Computed values

[PBE] (11-20)-oriented rhombohedral Bi surface (R-3m, rhombohedral), film thickness 11.5 Å: mean nearest-neighbor separation = 3.003 angstrom, height difference between the highest and lowest nuclei in the film = 8.807 angstrom, shortest interatomic distance = 2.912 angstrom
[PBE+U] (100)-oriented TiVO4 surface (Pmn2_1, orthorhombic), film thickness 7.4 Å (remark: doubtful: the result may owe much to the strain of another method's geometry): ionization potential = 4.90 eV
[SevenNet-l3i5 (machine-learned potential)] α-Al2O3: shear modulus (VRH average) = 141.6 GPa, Young's modulus (Voigt–Reuss–Hill average) = 352.1 GPa, single-crystal elastic constant C11 = 438.7 GPa, single-crystal elastic constant C12 = 149.8 GPa, single-crystal elastic constant C13 = 108.3 GPa, single-crystal elastic constant C33 = 447.6 GPa; vs measured: shear modulus 145 GPa (ceramic, 99.8% alumina, sintered, not fully dense, sonic method), Young's modulus 380 GPa (FP fiber), C11 494 GPa (sapphire, single crystal), C12 163 GPa (corundum, single crystal, adiabatic), C13 113 GPa (corundum, single crystal, 298 K), C33 498 GPa (corundum, single crystal, 293 K, ultrasonic)
[r2SCAN] VP2O7 (P2_1, monoclinic): magnetic moment = 0.10 μ_B/atom